DFT results

According to r2SCAN, neutral V_Te (next to 4 Zn) in Zn3MgSeTe3 (Pmm2, No. 25) (relative to the pure elements, supercell of 32 atoms) has a formation enthalpy of 3.45 eV.

According to r2SCAN, neutral V_N (next to 1 Al and 3 Sc) in Al3Ga3Sc2N8 (Pm, No. 6) (32-atom supercell) has a mean outward displacement of first-shell atoms from the defect site of -0.058 Å and a maximum host-atom displacement of 0.087 Å.

According to optB88-vdW, a 2D form of PtTiSe4 (C2/m, No. 12) (2 layers thick) has an energy of cleavage of 0.44 J m⁻².

At the HISS level, delafossite copper indium oxide shows a computed maximum bandgap in the neighbourhood of the Fermi energy of 2.674 eV and a computed E_LUMO − E_HOMO of 2.674 eV.

According to r2SCAN, neutral V_Al in C16 CuAl2 (24-atom supercell) has a mean density of states in a window of roughly ±0.4 eV centred on E_F of 0.342 states/eV per atom.

According to HSE06, a (11-20)-oriented CdPb4S3Se2 surface (R3m, No. 160) (8.3 Å thick layer) has an E_vac − E_VBM of 5.21 eV.

At the TM level, a (100)-oriented IrAsTe surface (Pmn21, No. 31) (13.8 Å thick layer) (remark: doubtful: it includes the strain energy of another functional's geometry) shows a surface energy γ of 1.55 J m⁻².

According to PBEsol, C_O in Pt3NaO4 (Pm-3n, No. 223) (1/16 substitution) has a mean density of states in a window of roughly ±0.4 eV centred on E_F of 0.245 states/eV per atom.